DFT results

1. SiC (carborundum) in F-43m, No. 216, P_Si at the Si core of the 90° Shockley partial dislocation, Burgers vector 1/6⟨112⟩, line along ⟨110⟩, glide plane (111), core structure: glide set, with the double-period reconstruction, one defect per 12.3 Å of line: r²SCAN distance from P to its nearest atom (in the bulk, charge +1) 1.82 Å, Löwdin charge of P (in the bulk, charge +1) 1.29 e